Calculated properties

Compound, Space group, Theory, DFT bandgap change ΔEg on going to the ZrBeSi-type phase [eV], Volume change on transformation to the ZrBeSi-type structure [%]
cubic LaNiSb, "F-43m, cubic", the relaxation of a second structure type (r2SCAN), -0.57, -0.7
ZrCuIn, F-43m, the relaxation of a second structure type (r2SCAN), 0.00, -7.9
cubic NaCaSb, "F-43m, cubic", the relaxation of a second structure type (r2SCAN), -1.52, -14.9